With DFT (LDA), we obtain for RP Sr3Sn2O7 (zero-stress Cmc2_1 structure, axes as in the ideal tetragonal RP cell, a ≤ b) (remark: not checked against measurements) a mean polar displacement of Sn along a of 0.006 Å, a mean polar displacement of Sn along b of 0.006 Å, a mean polar displacement of Sn along c of 0.000 Å and an ionic polarization from formal charges of 3.8 μC/cm².